Calculated properties

* gaseous NiF(iPr-amd), name: (N,N'-diisopropylacetamidinato)fluoronickel: ωB97X-D3(BJ) Hirshfeld partial charge on nickel 0.41 e, Hirshfeld partial charge on fluorine -0.37 e, net Hirshfeld charge of the N,N'-di(isopropyl)acetamidinato ligand -0.04 e, spin population (Hirshfeld) of the nickel atom 1.67, spin population (Hirshfeld) of the fluorine atom 0.10, Hirshfeld spin population on the N,N'-diisopropylacetamidinato ligand 0.23